Calculated properties

Calculations on diffusion of F along the fcc Rh Σ5 (310)[001] symmetric tilt GB with r2SCAN (remark: this method missed its lab check) yield a diffusion activation energy along [001], including any defect formation of 1.52 eV, a diffusion activation energy along [1-30], including any defect formation of 1.02 eV, an activation energy in the easiest direction minus the bulk value of -1.44 eV and a Q_gb,min − Q_bulk + E_seg of -2.94 eV.
Calculations on diffusive transport of hydrogen in the bulk of iridium with RPBE (remark: the same calculation in r2SCAN missed its lab check) yield an activation enthalpy of diffusion, including any defect formation enthalpy of 0.31 eV.
Calculations on C diffusion along the Σ17 (530)[001] symmetric tilt grain boundary in bcc Mo with r2SCAN (remark: this method missed its lab check) yield a diffusion activation energy along [001], including any defect formation of 1.90 eV, a diffusion activation energy along [3-50], including any defect formation of 1.90 eV, an activation energy in the easiest direction minus the bulk value of 0.59 eV and a Q_gb,min − Q_bulk + E_seg of -1.68 eV.
Calculations on Pd diffusion in bulk Cu with RPBE (remark: the same calculation in r2SCAN missed its lab check) yield an activation enthalpy of diffusion, including any defect formation enthalpy of 1.82 eV.
Calculations on Ti grain-boundary diffusion in the (10-13)[1-210] symmetric tilt GB of HCP Ru with RPBE (remark: the same calculation in r2SCAN missed its lab check) yield a diffusion activation energy along [1-210], including any defect formation of 3.02 eV, a diffusion activation energy along [30-3-2], including any defect formation of 4.51 eV, an activation energy in the easiest direction minus the bulk value of -1.71 eV and a Q_gb,min − Q_bulk + E_seg of -2.12 eV.